Calculated properties

amorphous InGaZnO4, Zn atom (bonded to 5 O; to 4 O without the defect; 3.43 Å from the defect) at an O vacancy holding two H (charge +2; as one H on metal and a hydroxyl; the missing O was bonded to 1 In and 2 Ga; nearest metals Ga at 1.9 Å, Ga at 2.1 Å, In at 2.3 Å, Zn at 2.9 Å and Zn at 3.1 Å) by HSE06 on r2SCAN geometries (remark: such values missed their lab check; a learned potential made the glass; includes a lasting rearrangement of the glass) -> zinc-67 quadrupolar coupling C_Q 6.0 MHz